Computed values

InGa3N4 (Cm), electrons by r2SCAN + SOC → Seebeck coefficient at 900 K (doping 1e+18 per cm³) -393 μV/K, Seebeck coefficient at 900 K (doping 1e+19 per cm³) -206 μV/K, Seebeck coefficient at 900 K (doping 1e+20 per cm³) -73 μV/K
Zr3Pd4Bi4 (I-42m, #121) by r2SCAN + SOC (remark: The undoped crystal's own electrons and holes change the coefficient by 10 μV/K or more up to 10¹⁹ per cm³ at 600 K and up to 10²⁰ at 900 K, and the second set's often at heavier doping and lower temperature too. Those values, of which some even have their sign reversed, hang on the gap, and on giving electrons and holes the same relaxation time. HSE06 gives these bands a gap of 0.54 eV) → undoped carriers of each sign (300 K) 3.7e+15 per cm³, undoped carriers of each sign (600 K) 9.1e+17 per cm³, undoped carriers of each sign (900 K) 9.3e+18 per cm³
Ir2S3 (Pbcn, #60), calculated at 300 K by DFT (r2SCAN) → lattice thermal conductivity 28 W/(m K), isotopically pure lattice thermal conductivity 28 W/(m K), lattice thermal conductivity in 100 nm grains 12 W/(m K), lattice thermal diffusivity 12 mm²/s, isochoric heat capacity 2.23 MJ/(m³ K), heat capacity weighted anharmonic linewidth percent of frequency 0.30
Dy3GaS6 (Cmc21, #36) by DFT (r2SCAN) → mean phonon frequency (Dy) 105 cm-1, mean phonon frequency (Ga) 184 cm-1, mean phonon frequency (S) 245 cm-1